{"formula": "cubic MoCu13Si3S16", "sg": "P-43n", "xc": "DFT-r2SCAN", "mean Bader charge (Cu) [e]": 0.57, "mean Bader charge (Mo) [e]": 1.30, "mean Bader charge (Si) [e]": 2.62, "mean Bader charge (S) [e]": -1.03}
{"formula": "cubic cesium silver iron chloride", "sg": "Fm-3m", "xc": "r2SCAN+U+rVV10", "mean Bader charge (Cs) [e]": 0.87, "mean Bader charge (Ag) [e]": 0.69, "mean Bader charge (Fe) [e]": 1.65, "mean Bader charge (Cl) [e]": -0.68}